crystal  symmetry  system  functional  remark  isotropic ⁶⁹Ga hyperfine coupling a [MHz]  axial ⁶⁹Ga hyperfine coupling b (A∥ = a + 2b) [MHz]
wurtzite GaN  P6₃mc  Li_Ga-Fe_Ga, charge -1, spin 3, about Cs symmetry, nucleus: Ga with 4 N at 1.93 to 1.95 Å, 3.19 Å from the atom with the most spin, mean of 2 alike  DD-PBE0 on HSE06 geometries  a state with opposed spins is lower; not HSE06's ground state; the isotropic part lacks core polarization  -9.79  0.66